Computed values

SrFeSbO5 (space group Pbam) by r2SCAN meta-GGA → volume 13.2 Å³ per atom
BiNiO₄ (space group I4₁md) by r2SCAN meta-GGA → volume 11.6 Å³ per atom
Ba₂LuBiO₆ (space group R3̄) by r2SCAN+rVV10 → volume 15.3 Å³ per atom
Na2NiVF7 (space group Imma) by HSE06 hybrid DFT → volume 12.7 Å³ per atom
Cu₁₆Cd₇SnSi₈S₃₂ (space group Cm) by HSE06 hybrid DFT → volume 19.6 Å³ per atom
Cs₁₆BrF₁₅ (space group Fm3̄m) by r2SCAN meta-GGA → volume 25.4 Å³ per atom
BaSi6N8 (space group Imm2) by r2SCAN meta-GGA → volume 12.0 Å³ per atom
Bi₄Te₅S (space group Cm) by rev-vdW-DF2 → volume 33.5 Å³ per atom